At the DFT (PBEsol) level, FrCsBaSrF6 [F-43m] shows a heat of formation of -3.36 eV/atom. According to r²SCAN+D3(BJ), CdSr2H6 [Fm-3m] has an ε(0) of 24.9. At the HISS level, Ga3Y6Mg2Si [I4mm] (under biaxial strain of -2.4% in the (001) plane) shows a calculated bandgap of 0.00 eV. According to PET-OMat-S (machine-learned potential), Ga2AlP2Sb [I-4m2] has a wavenumber of the lowest-lying optical phonon at the Brillouin zone centre (negative if imaginary) of 65.93 cm⁻¹, a direction-averaged lattice contribution to the thermal conductivity at 300 K of 16.54 W/m·K, a κL perpendicular to c at 300 K of 19.24 W/m·K and an isotopically pure lattice thermal conductivity κ_pure at 300 K, averaged over x, y and z of 16.79 W/m·K. According to DFT-LDA, moissanite-6H (SiC) has a calculated direct gap Eg,dir of 3.079 eV. As measured, SiC (cubic, F-43m) has a smallest direct gap of 6.0 eV (300 K). According to DFT-LDA, Hf2CS MAX phase [P63/mmc] has a mean atomic volume of 14.2 Å³ per atom. At the evGW@r²SCAN level, scheelite-type VYO4 shows a calculated bandgap of 5.80 eV. In the lab, VYO4 (I41/amd) shows a band gap of 3.5 eV. At the CHGNet 0.3.0 (machine-learned potential) level, Ba2RuZnO6 [Fm-3m] (+2% uniaxial strain along [111]) (remark: not the ground state) shows a mean atomic volume of 13.8 Å³ per atom. At the HISS level, Pb4CoCuAg2N2 [I4/mmm] shows an electronic density of states near the Fermi level (within about 0.2 eV) of 0.303 states/eV per atom. According to RS-DDH, LaCsSe2 [P-3m1] (at the lattice parameters of CsYSe2) has a calculated bandgap of 2.97 eV. According to r2SCAN meta-GGA, ZnSc3O [Pm-3m] has a mean atomic volume of 16.4 Å³ per atom. According to DFT (PBEsol), Ti2Os3P2 [R3m] has a mean atomic volume of 14.3 Å³ per atom. According to DFT (PBEsol), InAg2Ca [Fm-3m] has a mean atomic volume of 20.8 Å³ per atom. According to DFT (PBEsol), Ru3Zn2Si [Cmmm] has a calculated bandgap of 0.00 eV. At the r2SCAN meta-GGA level, ThSrF6 [Fm-3m] shows a wavenumber of the lowest-lying optical phonon at the Brillouin zone centre (negative if imaginary) of 25.75 cm⁻¹, an average ε∞ of 1.796, a static refractive index n(0) averaged over directions of 1.340 and a birefringence Δn (ne − no) of 0.000. According to DFT (PBEsol), FeMoHf2 [Fm-3m] has a Poisson's ratio (Voigt–Reuss–Hill average) of 0.336, a longitudinal sound velocity vl (polycrystalline) of 4.515 km s⁻¹, an isotropic aggregate VS of 2.244 km s⁻¹ and an elastic-constant Debye temperature TD of 295.7 K.